Simulation summary

Cs2LiSrBr5 [Cmc21]
functional: r²SCAN+rVV10
average net Bader charge per Cs atom: 0.84 e
average net Bader charge per Li atom: 0.90 e
average net Bader charge per Sr atom: 1.59 e
average net Bader charge per Br atom: -0.83 e

Pr4O4(AsO4)Br [P42/m]
functional: DFT-r2SCAN
average net Bader charge per Pr atom: 2.21 e
average net Bader charge per As atom: 2.81 e
average net Bader charge per O atom: -1.36 e
average net Bader charge per Br atom: -0.80 e

Mo3Te4 [R-3]
functional: DFT-r2SCAN
average net Bader charge per Mo atom: 0.58 e
average net Bader charge per Te atom: -0.44 e

Ca8IrSn2 [C2/m]
functional: DFT-r2SCAN
average net Bader charge per Ca atom: 1.21 e
average net Bader charge per Ir atom: -4.18 e
average net Bader charge per Sn atom: -2.73 e